r2SCAN meta-GGA run on amorphous InGaZnO4, O atom (bonded to 2 Ga and 2 Zn; 2.67 Å from the defect) at interstitial H (charge -1; as a hydroxyl; nearest metals Ga at 2.4 Å, Ga at 2.6 Å, Zn at 2.9 Å, In at 2.9 Å and Zn at 3.0 Å) (remark: such values missed their lab check; a learned potential made the glass; it may ionize in a larger cell; metals trap two of the electrons, and in HSE06 such forms are almost never as stable as charge +1; includes a lasting rearrangement of the glass) finished: quadrupole coupling C_Q of ¹⁷O = -3.24 MHz, field-gradient asymmetry η = 0.53
r2SCAN+rVV10 run on one Al atom on a free-standing 1H-WS2 monolayer with an S tetravacancy, two adjacent sites vacant in both the top and bottom faces, adsorbed state, 77-atom supercell of the sheet finished: highest filled level relative to the vacuum (on the atom's side) = -5.65 eV, lowest empty level relative to the vacuum (on the atom's side) = -4.90 eV
r2SCAN+rVV10 run on hydroxylated monoclinic HfO2(-111), with 2.3 terminal OH and 2.3 bridging OH per nm², band of the O-H stretch of hydrogen-bonded OH bonded to two Hf (one mode per cell) at the reacting site before the step O-H* + SiMe2(NMe2)2 → O-SiMe2(NMe2)* + HNMe2, 1.3 nm² cell (remark: not checked against measurements) finished: infrared intensity (per cell, field normal to the surface) = 38 km/mol
r2SCAN meta-GGA run on amorphous In-Ga-Zn oxide (In:Ga:Zn = 1:3:6), O atom (bonded to 1 Ga and 2 Zn; to 1 Ga and 3 Zn without the defect; 3.75 Å from the defect) at an O vacancy holding two H (charge 0; as two H on metals; the missing O was bonded to 1 Ga and 3 Zn; nearest metals Zn at 2.0 Å, Zn at 2.1 Å, Ga at 2.6 Å, Zn at 2.8 Å and Zn at 3.3 Å) (remark: such values missed their lab check; a learned potential made the glass) finished: quadrupole coupling C_Q of ¹⁷O = 4.99 MHz, field-gradient asymmetry η = 0.25